First-principles data

r²SCAN+rVV10 predicts that MgBe₂Se₃ (Cmc2₁) has a bulk modulus of 69 GPa. DFT (r2SCAN) predicts that MgPt₈ (I4/mmm) has a volume of 15.2 Å³ per atom. DFT (r2SCAN) gives Cu₂ZnSiSe₂S₂ (Pc) (temperature: 300) a lattice thermal conductivity along c at 300 K by the Boltzmann equation in r2SCAN of 4.75 W/(m K). DFT (r2SCAN) gives Y₄O₄S₃ (Amm2) a shear modulus of 50 GPa and a Young's modulus of 128 GPa. Boltzmann equation in the hybrid HSE06 predicts that Nd₂O₂(CO₃) (Cmcm) has a share of the lattice thermal conductivity that is tunnelling between modes at 300 K by the Boltzmann equation in HSE06 of 9.61 %, a ratio of the best direction's lattice thermal conductivity to the worst's at 300 K by the Boltzmann equation in HSE06 of 1.17, a lattice thermal conductivity in its worst direction at 300 K by the Boltzmann equation in HSE06 of 3.10 W/(m K), a mean width of the phonons, as a share of their frequency, at 300 K by the Boltzmann equation in HSE06 of 5.20 %, a mean lattice thermal conductivity at 300 K by the Boltzmann equation in HSE06 of 3.29 W/(m K) and a mean lattice thermal conductivity in HSE06 at 300 K in grains of 20 nm of 1.77 W/(m K). HSE06 with independent particles, at 193 nm predicts that Na₃ScF₆ (P2₁/c) has a birefringence at 193 nm, if that lies below the direct gap, on HSE06's bands of 0.007 and a refractive index at 193 nm, if that lies below the direct gap, on HSE06's bands of 1.47. r²SCAN+rVV10 gives Y₂CuTe (Cmcm) a net magnetic moment of 0.00 μB per atom. r²SCAN with the coupling to phonons gives ZrTi7N8 (Fm-3m) a Sommerfeld coefficient γ in r2SCAN, with any correction for spin-orbit coupling of 28.05 mJ/(mol K²). Boltzmann equation in r²SCAN+rVV10 predicts that MgBe2Te3 (Cc) has a share of the lattice thermal conductivity that is tunnelling between modes at 300 K by the Boltzmann equation in r2SCAN of 0.72 %, a ratio of the best direction's lattice thermal conductivity to the worst's at 300 K by the Boltzmann equation in r2SCAN of 1.09, a lattice thermal conductivity in r2SCAN with dispersion forces at 300 K in the worst direction of 14.7 W/(m K), a mean width of the phonons, as a share of their frequency, at 300 K by the Boltzmann equation in r2SCAN of 0.53 % and a mean lattice thermal conductivity at 300 K by the Boltzmann equation in r2SCAN of 15.46 W/(m K). an optimally tuned hybrid (PBE-based) predicts that CuSc₅S₈ (F4̄3m) has a tuned share of exact exchange at short range of 26.1 % and a spread of the Wannier function that it's tuned on of 0.72 Å². DFT (r2SCAN) gives Ru2FeSn (Fm-3m) a bulk modulus of 219 GPa. DFT (r2SCAN) gives Ti4ZnBi2 (I4/mcm) a formation energy of -0.27 eV per atom. r²SCAN+DMFT at 600 K with no U on the anions predicts that Hf2Ti2N3 (C2/m) has a weight of the conductivity under 0.5 eV by DMFT, as a share of the bands' of 101 %, a daylight transmittance of a metal's 10 nm film by DMFT of 25 %, a solar absorptance of a flat surface by DMFT of 44.3 %, an absorption coefficient at 5000 nm by DMFT of 33.5 per μm, a reflectance at 5000 nm by DMFT of 90 % and a paramagnet's gap in DMFT's optics of 0.0 eV. TASK predicts that AsHS₂ (Cc) has a calculated band gap of 2.35 eV. DFT (r2SCAN) predicts that Ta₄MoFe (P3̄m1) has a bulk modulus of 194 GPa. DFT (r2SCAN) predicts that TiCoPt2 (P4/mmm) has a net magnetic moment of 0.00 μB per atom. r²SCAN+rVV10, from the Fermi surface predicts that Li₂Ag (P6/mmm) has a mean plasma frequency of 6.67 eV. AMSET without the carriers' screening of phonons (r²SCAN's bands fitted to HSE06's, with spin-orbit coupling) predicts that half-Heusler TiPtGe has a mobility of holes at 900 K by AMSET of 17 cm²/(V s), a peak power factor with holes at 900 K by AMSET of 59.8 μW/(cm K²), a Seebeck coefficient with 10¹⁹ holes per cm³ at 900 K by AMSET of 553 μV/K, a peak figure of merit with holes at 900 K for an assumed lattice of 2.03, a mobility of holes at 900 K by AMSET along the second-best axis of 17 cm²/(V s) and a rate at which polar phonons scatter holes in the pure crystal at 900 K of 68.2 per ps. hybrid DFT (HSE06) gives DyMoB₄ (Pbam) (remark: 4f levels left out) a calculated least direct gap of 0.60 eV. DFT (r2SCAN) predicts that CuZn₂AlTe₄ (I4̄2m) (remark: without LO-TO splitting) has a highest zone-center phonon frequency of 303 cm⁻¹. hybrid DFT (HSE06) gives LiNb2O5 (Cmcm) a volume of 12.5 Å³ per atom. DFT (r2SCAN) gives Y4Mg3Ir2 (P2/m) a formation energy of -0.49 eV per atom. r²SCAN+rVV10 gives the Sb₂AsTe (112̄3) surface (R3̄m) a surface energy of 0.34 J/m². DFT (r2SCAN) predicts that SrPd₂Bi₂ (P2₁/m) has a net magnetic moment of 0.00 μB per atom.